First-principles data

formula  space group  method  bulk modulus B [GPa]
orthorhombic YbHfO₃  #62  r2SCAN  178
rhombohedral GeF₃  #148  r2SCAN  20
tetragonal KTeOF₃  #86  r2SCAN  25
tetragonal YBi₂O₄Cl  #123  r2SCAN  78
orthorhombic DyReB₂  #62  r2SCAN  217
triclinic KSi₄(SeH)₃Se₇  #2  r²SCAN+rVV10  10
LiAlH4  Cmmm  r2SCAN  38
tetragonal NiSiP₂  #115  r2SCAN  118
orthorhombic Ni₇Ga₅  #71  r2SCAN  181
hexagonal DyPt₂Ga₃  #191  r2SCAN  143
ThB6  Pm-3m  r2SCAN  204
monoclinic Ta₈Ni₈GeSi₇  #6  r2SCAN  229